Calculated properties

With r²SCAN, we obtain for orthorhombic Ti3ZnZr (space group Cmcm) a Ti–Zn nearest-neighbor distance of 2.59 angstrom, a minimum Ti–Ti interatomic distance of 2.65 angstrom and a Zr–Zn nearest-neighbor distance of 2.68 angstrom.